{"compound": "Y5Sc4Mg", "space_group": "P2/m", "method": "r²SCAN", "log moment slope with log volume": 0.56, "hydrostatic bulk modulus [GPa]": 45.6}
{"compound": "Sc3VC4", "space_group": "Immm", "method": "r²SCAN", "log moment slope with log volume": 3.85, "hydrostatic bulk modulus [GPa]": 169}
{"compound": "V5Zn2", "space_group": "I4/mmm", "method": "r²SCAN", "log moment slope with log volume": 2.01, "hydrostatic bulk modulus [GPa]": 131}
{"compound": "Fe5Rh", "space_group": "C2/m", "method": "r²SCAN", "log moment slope with log volume": 0.49, "hydrostatic bulk modulus [GPa]": 188}
{"compound": "MnPd14Au", "space_group": "P4/mmm", "method": "r²SCAN", "log moment slope with log volume": 0.75, "hydrostatic bulk modulus [GPa]": 176}
{"compound": "Ag3O4", "space_group": "P2_1/c", "method": "r²SCAN", "log moment slope with log volume": -2.12, "hydrostatic bulk modulus [GPa]": 71.3}
{"compound": "TiCrGe", "space_group": "P-62m", "method": "r²SCAN", "log moment slope with log volume": 1.84, "hydrostatic bulk modulus [GPa]": 120}
{"compound": "FeOTe", "space_group": "Pmma", "method": "r2SCAN+rVV10", "log moment slope with log volume": 0.05, "hydrostatic bulk modulus [GPa]": 82.5}
{"compound": "Sr2PdInO6", "space_group": "P2_1/c", "method": "r²SCAN", "log moment slope with log volume": 0.18, "hydrostatic bulk modulus [GPa]": 147}
{"compound": "Zr4FeGa", "space_group": "P4/mcc", "method": "r²SCAN", "log moment slope with log volume": 1.38, "hydrostatic bulk modulus [GPa]": 110}
{"compound": "brownmillerite Ca2MnGaO5", "space_group": "Pnma", "method": "r2SCAN+U", "log moment slope with log volume": 0.20, "hydrostatic bulk modulus [GPa]": 137}
{"compound": "Mn3NiRh12", "space_group": "P4/mmm", "method": "r²SCAN", "log moment slope with log volume": 1.05, "hydrostatic bulk modulus [GPa]": 225}
{"compound": "Zr3CoNiPtAl3", "space_group": "P-6", "method": "r²SCAN", "log moment slope with log volume": 4.77, "hydrostatic bulk modulus [GPa]": 152}
{"compound": "NiCr2Te6", "space_group": "P-31m", "method": "r2SCAN+rVV10", "log moment slope with log volume": 0.41, "hydrostatic bulk modulus [GPa]": 33.4}
{"compound": "BiCoFeO5", "space_group": "Pbam", "method": "r2SCAN+U", "log moment slope with log volume": 0.32, "hydrostatic bulk modulus [GPa]": 159}
{"compound": "Bi2In3O8", "space_group": "C2/m", "method": "r²SCAN", "log moment slope with log volume": 5.15, "hydrostatic bulk modulus [GPa]": 120}